Computed values

formula	symmetry	system	theory	remark	result
wurtzite AlN	P63mc	interstitial Si	DFT-r2SCAN	-	d_NN(Si–N) at q = +2 1.78 Å; d_NN(Si–N) at q = -1 1.73 Å; d_NN(Si–N) at q = -2 1.80 Å
ordered Sc0.125Al0.875N	Cm, monoclinic	Si at an interstitial site, an ordered alloy	DD-RSH-CAM	the guest may have taken a host atom's site; this charge state isn't settled	d_NN(Si–N) at q = +4 1.69 Å; d_NN(Si–N) at q = +3 1.70 Å
wurtzite GaN	P6_3mc, hexagonal	N-site Si	DD-RSH-CAM	-	d_NN(Si–N) at q = +5 1.87 Å; Si displacement from the ideal lattice site, charge state +5 1.18 Å; d_NN(Si–N) at q = +3 1.79 Å; Si displacement from the ideal lattice site, charge state +3 1.37 Å; d_NN(Si–Ga) at q = +1 2.25 Å; Si displacement from the ideal lattice site, charge state +1 0.13 Å
yttrium aluminum nitride (YAl3N4)	Cm, monoclinic	Si at an interstitial site, an ordered alloy	DD-RSH-CAM	this charge state isn't settled	d_NN(Si–N) at q = -1 1.75 Å; d_NN(Si–N) at q = -2 1.71 Å
Ta3N5	Cmcm	Si on N's site, on the 8f site with 4 Ta neighbours at a mean 2.12 Å	DFT-HSE06	this charge state isn't settled	d_NN(Si–N) at q = +7 1.73 Å; Si displacement from the ideal lattice site, charge state +7 1.88 Å; d_NN(Si–N) at q = +5 1.69 Å; Si displacement from the ideal lattice site, charge state +5 2.82 Å; d_NN(Si–N) at q = +1 1.85 Å; Si displacement from the ideal lattice site, charge state +1 2.29 Å
zincblende BN	-	Si at an interstitial site	DFT-HSE06	-	d_NN(Si–N) at q = +4 1.64 Å
GaAl7N8	Cm	interstitial Si, an ordered alloy	DFT-r2SCAN	-	d_NN(Si–N) at q = +4 1.72 Å; d_NN(Si–N) at q = +2 1.78 Å; d_NN(Si–N) at q = 0 1.78 Å; d_NN(Si–N) at q = -1 1.70 Å; d_NN(Si–N) at q = -2 1.78 Å
ordered In0.125Al0.875N	Cm, monoclinic	Si at an interstitial site, an ordered alloy	DFT-r2SCAN	-	d_NN(Si–N) at q = +2 1.71 Å; d_NN(Si–N) at q = -1 1.72 Å; d_NN(Si–N) at q = -2 1.81 Å